{"compound": "Mn10Si3Sb3", "space_group": "P-62m", "method": "r2SCAN meta-GGA", "net magnetic moment μ [μ_B/atom]": 1.90}
{"compound": "Pm15AsSe8O48", "space_group": "P1", "method": "r2SCAN meta-GGA", "remark": "4f moments left out", "net magnetic moment μ [μ_B/atom]": 0.00}
{"compound": "Ba4O3", "space_group": "R-3m", "method": "r2SCAN meta-GGA", "net magnetic moment μ [μ_B/atom]": 0.00}
{"compound": "B11 TiAg", "space_group": "P4/nmm", "method": "r2SCAN meta-GGA", "net magnetic moment μ [μ_B/atom]": 0.00}
{"compound": "Y2RhGa8", "space_group": "P4/mmm", "method": "r2SCAN meta-GGA", "net magnetic moment μ [μ_B/atom]": 0.00}
{"compound": "Zn4TeSe3", "space_group": "R3m", "method": "r2SCAN meta-GGA", "net magnetic moment μ [μ_B/atom]": 0.00}
{"compound": "La4Pb3", "space_group": "I-43d", "method": "r2SCAN meta-GGA", "net magnetic moment μ [μ_B/atom]": 0.00}
{"compound": "chalcopyrite BeSiAs2", "space_group": "I-42d", "method": "rev-vdW-DF2", "net magnetic moment μ [μ_B/atom]": 0.00}
{"compound": "Ca3Cu4", "space_group": "Cmcm", "method": "r2SCAN meta-GGA", "net magnetic moment μ [μ_B/atom]": 0.00}
{"compound": "BaNpO4", "space_group": "Pbcm", "method": "r2SCAN meta-GGA", "net magnetic moment μ [μ_B/atom]": 0.00}
{"compound": "Zr2Ge3", "space_group": "Immm", "method": "r2SCAN meta-GGA", "net magnetic moment μ [μ_B/atom]": 0.00}
{"compound": "NiAl8Si7O28", "space_group": "P1", "method": "r2SCAN meta-GGA", "remark": "the magnetic order is undecided", "net magnetic moment μ [μ_B/atom]": 0.09}
{"compound": "Fe64Si63As", "space_group": "Pm-3m", "method": "r2SCAN meta-GGA", "net magnetic moment μ [μ_B/atom]": 0.00}
{"compound": "La6ZnSi2", "space_group": "Immm", "method": "r2SCAN meta-GGA", "net magnetic moment μ [μ_B/atom]": 0.00}
{"compound": "Ga32Al15SbO72", "space_group": "P3", "method": "r2SCAN meta-GGA", "net magnetic moment μ [μ_B/atom]": 0.00}
{"compound": "La3ZnN", "space_group": "Pm-3m", "method": "r2SCAN meta-GGA", "net magnetic moment μ [μ_B/atom]": 0.00}